Calculated properties

compound & space group & system & functional & result & experimental value \\
\hline
Br6InKPb2 & R3, rhombohedral & - & r²SCAN+rVV10 shifted to the HSE06 gap & optical absorption edge at 1 μm⁻¹ (direct transitions only) 3.39 eV; calculated onset–gap separation (E_onset − E_gap) 0.12 eV; optical absorption edge at 10 μm⁻¹ (direct transitions only) 3.55 eV; α_dir(589 nm) 0.00 per μm; maximum theoretical PV efficiency for a 0.5-micrometer-thick absorber (direct absorption only) 1.6 % & - \\
Br2CuSe6 & P-1, triclinic & - & r²SCAN+rVV10 shifted to the HSE06 gap & refractive index for 589 nm light polarised at an angle of 16° to the a-axis 2.48; n (λ = 589 nm, E at 28° to c) 3.04; refractive index at 589 nm for light polarized at 45° to b 3.26 & - \\
Mg3RhY & P2_1/m, monoclinic & - & r2SCAN & calculated energy band gap 0.0 eV & - \\
C4H4BrCsN2O3 & P21/c & - & r²SCAN+rVV10 & number of 5p electrons per cesium atom in filled states 6.0; occupied Cs 5p band centre relative to the VBM -6.18 eV; number of 2p electrons per carbon atom in filled states 2.1; occupied C 2p band centre relative to the VBM -6.46 eV; number of 2p electrons per oxygen atom in filled states 4.6; occupied O 2p band centre relative to the VBM -3.64 eV & - \\
CdCuF6Tl2 & I4/mmm, tetragonal & - & r²SCAN+U & formation energy relative to the convex hull 5 meV/atom; theoretical density 7.49 g/cm³; formation energy per atom including spin-orbit coupling -2.061 eV/atom & - \\
Cl8Ga2Sn & C2/m, monoclinic & - & r²SCAN+rVV10 & formation energy relative to the convex hull 26 meV/atom; cohesive energy per atom 3.15 eV/atom; theoretical density 2.96 g/cm³; formation energy per atom including spin-orbit coupling -1.323 eV/atom & - \\
GdNi4Y3 & Pm, monoclinic & 155Gd Mössbauer spectrum & r2SCAN & gadolinium isomer shift δIS (rel. to source in SmPd3 matrix) 0.06 mm/s; eQV_zz(Gd) -4.09 mm/s; Vzz at the Gd nucleus -9.30 ×10²¹ V/m²; EFG asymmetry parameter η at the Gd site 0.54 & - \\
Sr2PdO4 & Pbam & - & r2SCAN & shear modulus 51.2 GPa; E-modulus 132 GPa; negative ratio of transverse to axial strain 0.29; theoretical density 5.78 g/cm³; inverse volume compressibility 105 GPa; universal anisotropy 0.45 & - \\
Hf2NiPd & C2/m, monoclinic & - & r2SCAN & NN Hf–Ni separation 2.60 Å; NN Ni–Pd separation 2.73 Å & - \\
LaVO4 & P4/nbm & - & r2SCAN & formation energy relative to the convex hull 69 meV/atom; cohesive energy per atom 6.55 eV/atom; theoretical density 5.25 g/cm³ & - \\
SbY5Zn2 & I4/mcm, tetragonal & - & r2SCAN & Vzz at the Zn nucleus -4.73 ×10²¹ V/m²; EFG asymmetry parameter η at the Zn site 0.31; abs(CQ) for Zn 13.9 MHz; highest nuclear quadrupole resonance frequency of zinc 4.11 MHz; Vzz at the Sb nucleus -6.28 ×10²¹ V/m²; EFG asymmetry parameter η at the Sb site 0.00 & - \\
Ba2Ag4SnSb3 & P-4m2 & - & r²SCAN+rVV10 & ε″ (interband, 0.5 eV) 78; ε″ (interband, 0.75 eV) 30; ε″ (interband, 1 eV) 17; ε″ (interband, 1.25 eV) 11; ε″ (interband, 1.5 eV) 7.0; ε″ (interband, 2 eV) 9.2 & - \\
BaMn(CO3)F2 & P63/m & - & r²SCAN+U & shear modulus 32.9 GPa; E-modulus 84.8 GPa; negative ratio of transverse to axial strain 0.29; theoretical density 4.67 g/cm³; inverse volume compressibility 63.7 GPa; universal anisotropy 0.19 & - \\
Bi4Pd3 & C2/m, monoclinic & - & r2SCAN & DOS(EF) 0.38 per eV per atom & - \\
Ba2FeO4 & P21/c & - & r²SCAN+U & Curie-Weiss temperature θCW -12 K & - \\
Cu14MnSi & Amm2, orthorhombic & - & r2SCAN & formation energy 0.0 eV/atom & - \\
Ge2La3Zn3 & Cmcm, orthorhombic & - & r2SCAN & Vzz at the Ge nucleus 4.88 ×10²¹ V/m²; EFG asymmetry parameter η at the Ge site 0.96; abs(CQ) for Ge 23.1 MHz; highest nuclear quadrupole resonance frequency of germanium 3.55 MHz & - \\
CuPd9V2 & P4/mmm, tetragonal & - & r2SCAN & volume 14 Å³/atom & - \\
AlTe6Y3 & Cmc2_1, orthorhombic & - & r²SCAN+rVV10 & K/μ 2.06; P-wave velocity VP 3.71 km s⁻¹; speed of sound (transverse waves) 2.01 km s⁻¹; average speed of sound 2.25 km s⁻¹; characteristic Debye temperature Θ 210 K; minimum lattice thermal conductivity 0.43 W/(m K) & - \\
NPdV2 & R3m, rhombohedral & - & r2SCAN & volume 12 Å³/atom & - \\
Ba6RhAs2Br3 & C2/m & - & r²SCAN+rVV10 & hole eff. mass (b direction) 6.8 mₑ; hole effective mass mh* at 2° from [100] 6.9 mₑ; mh at 2° to the (001) plane normal 15 mₑ & - \\
rhombohedral barium titanium oxide & - & - & r2SCAN & effective mass of conduction electrons within the a–b plane 1.9 mₑ; electron effective mass along c 1.5 mₑ & BaTiO3 (P4mm): electron mass = 6.5 m_e, electron mass = 6.5 m_e (n-type) \\
AuSn & Pnma, orthorhombic & - & r2SCAN & worst-axis ρ0λ 9.82 ×10⁻¹⁶ Ω m² & - \\
AlCoGaIr & P4mm, tetragonal & - & r2SCAN & ε″ (interband, 3 eV) 12; ε″ (interband, 5 eV) 7.9 & - \\